Simulation summary

Formula, Space group, Case, Method, Remark, Isotropic hyperfine parameter a for ²⁷Al [MHz], Axial part b of the aluminum-27 hyperfine interaction (A∥ = A_iso + 2b) [MHz]
α-aluminum oxide, R3̄c, "Alᵢ center, charge +2, spin 1/2, about C3 symmetry, nucleus: Al with 6 O at 1.91 to 1.99 Å and 1 Al at 2.25 Å, part of the defect, 2.25 Å from the atom with the most spin", r2SCAN on HSE06 geometries, this charge is never the stable one; the isotropic part lacks core polarization, 579, 28.9
wurtzite AlN, P63mc, "C on N's site, charge +1, spin 1, about C1 symmetry, nucleus: Al with 3 N at 1.84 to 1.87 Å and 1 C at 2.06 Å, 2.06 Å from the atom with the most spin", DD-PBE0 on HSE06 geometries, the isotropic part lacks core polarization, -7.34, 7.27
cubic indium(III) oxide, -, "Al_In center, charge +1, spin 1/2, on the In site with 6 O at a mean 2.19 Å, about C2 symmetry, nucleus: Al with 6 O at 1.93 to 2.00 Å, part of the defect, 1.93 Å from the atom with the most spin", HSE, the isotropic part lacks core polarization, -30.8, -0.53
α-quartz SiO2, P3221, "Al on Si's site next to N on O's site, charge +1, spin 1/2, about C1 symmetry, nucleus: Al with 3 O at 1.66 to 1.95 Å and 1 N at 1.92 Å, part of the defect, 1.92 Å from the atom with the most spin", DD-PBE0 on HSE06 geometries, the isotropic part lacks core polarization, -29.7, 1.33
Si (silicon), -, "(Feᵢ + Al_Si) complex, charge +1, spin 2, about Cs symmetry, nucleus: Al with 4 Si at 2.37 to 2.51 Å and 1 Fe at 2.45 Å, part of the defect, 2.45 Å from the atom with the most spin", PBEsol on HSE06 geometries, the isotropic part lacks core polarization, -1.57, 1.08